First-principles data

At the PBEsol level, hexagonal IrSc6As2 [P-62m, #189] shows a DOS within ~0.2 eV of E_F of 1.256 states/eV per atom, a Voigt–Reuss–Hill shear modulus of 45.03 GPa, a Hill Young's modulus E_H of 116.5 GPa, an elastic stiffness coefficient c11 of 146.4 GPa, an elastic stiffness coefficient c12 of 78.37 GPa and an elastic stiffness coefficient c13 of 67.25 GPa. According to PBEsol, a (110)-oriented tetragonal ordered Hf0.8Zr0.2C surface [I4/mmm, #139] (thickness t = 6.9 Å) has a DOS within ~0.2 eV of E_F of 0.189 states/eV per atom. According to PBEsol, cubic Al2Sc6O [Fm-3m, #225] has a DOS within ~0.2 eV of E_F of 0.943 states/eV per atom, a Voigt–Reuss–Hill shear modulus of 53.04 GPa, a Hill Young's modulus E_H of 131.5 GPa, an elastic stiffness coefficient c11 of 135.7 GPa, an elastic stiffness coefficient c12 of 58.64 GPa and an elastic stiffness coefficient c44 of 65.72 GPa. At the HSE12s level, the (11-20) surface of Cr3N [P6322] (6.9 Å film) shows a DOS within ~0.2 eV of E_F of 0.403 states/eV per atom.